Computed values

Q: What does PBEsol (partly with r2SCAN force constants) + T-matrix and Boltzmann transport give for Si on the O site in rhombohedral indium gallium zinc oxide (R3m, no. 160) (site: O, ordered, coordinated by 1 Zn + 3 In, charge +4, Si relaxed off the lattice site, akin to an interstitial adjacent to a vacancy, no free-carrier scattering, 1e20 defects/cm³, averaged over directions) (remark: the same calculation in r2SCAN missed its lab check on dopants that give free carriers; the real, disordered material conducts heat much less well; rough, as an atom is too loosely held to be harmonic)?
A: The lattice thermal conductivity at 300 K (with only the defect's mass change) is 22.7 W/(m K).

Task: estimate the HSE06 ΔSCF result for an In atom (bonded to 5 O at 2.04 to 2.44 Å and 1 F at 2.30 Å; bonded to the added F; 1.3 Å into the amorphous InGaZnO4 from the interface) at an O vacancy with added F (charge +1; 0.5 Å into the amorphous SiO2 from the interface) in a stack of a-SiO<sub>2</sub> on a-InGaZnO<sub>4</sub> (model 2) (remark: atoms' shifts narrowly missed their lab check; one small model of the interface; includes a wider rearrangement of the stack).
Answer: core-level In 3d binding-energy shift (relative to the mean line inside the amorphous InGaZnO4 without the defect) 0.96 eV

Q: What does PBEsol on HSE06 geometries give for the S–F complex (S<sub>Si</sub>–F<sub>i</sub>) in diamond cubic silicon (Fd-3m, no. 227) (charge 0, spin 1/2, about Cs symmetry, nucleus: Si with 1 S at 2.31 Å and 3 Si at 2.33 to 2.36 Å, with the most spin, mean of 2 alike) (remark: probably depends on the cell's size; sensitive to the k-mesh; the isotropic part lacks core polarization)?
A: The isotropic ²⁹Si hyperfine coupling a is -4.58 MHz and the axial ²⁹Si hyperfine coupling b (A∥ = a + 2b) is -5.22 MHz.

Q: What does r2SCAN+rVV10 give for the reaction Si3H8(g) → Si3H7* + H* (dissociative adsorption) at two bonded surface atoms (bare Ge and bare Ge) on Ge(110) with H termination away from the reaction site (1.36 nm² supercell) (remark: not checked against measurements)?
A: The adsorption energy before reaction (negative if bound) is -0.51 eV and the reaction energy (from the separated reactants to the product) is -1.81 eV.

Q: What does r2SCAN on r2SCAN+rVV10 geometries give for a surface Co atom (bonded to 9 Co, and to C of the adsorbate; level with the adsorbate-free surface's top heavy atom; one of 8 alike) beside the adsorbed product of the step AlMe* → Al* + Me* (earlier: AlMe3 monomer dissociates at its bond to Me, then the fragment gives Me to the face) on bare (0001)-oriented cobalt surface (areal coverage of 1.19 per square nanometer) (remark: the product may have lower forms)?
A: The Bader charge of Co (ground state) is 0.11 e, the Bader charge of Co (with the core hole, counting its charge) is -0.01 e, the local spin moment of Co (ground state) is 1.83 μB and the local spin moment of Co (with the core hole) is 0.48 μB.

Q: What does hybrid DFT (HSE06) give for the B–Zr complex (B<sub>Al</sub>–Zr<sub>Al</sub>) in 2H-aluminum nitride (lowest-energy structure taken separately for each charge) (remark: its two charges lie on unlike sites or axes; it may have changed its form; not checked against measurements)?
A: The transition level above the valence band top at -2% biaxial strain in the (001) plane (0/-1) is 5.295 eV.

Q: What does LAK on r2SCAN geometries give for heavily cadmium-doped GaSb (F-43m, 1.1×10²¹ dopant atoms/cm³ on 6.25% of the gallium sites) (regular array of uncharged dopant atoms, r2SCAN+rVV10-optimized cell of the undoped host, spin-orbit effects omitted) (remark: not checked against measurements)?
A: The computed band gap of the undoped host is 0.754 eV.

Task: estimate the rev-vdW-DF2 result for Rh on one Si site 2.7 Å below the Si-terminated hexagonal MoSi<sub>2</sub>(10-11) surface (remark: this method missed its lab check on pure metals).
Answer: substitution energy (Rh taken from solid Rh, Si returned to solid Si) 0.87 eV and segregation energy (from the like site 4.5 Å deep, negative if this site is favored) -0.52 eV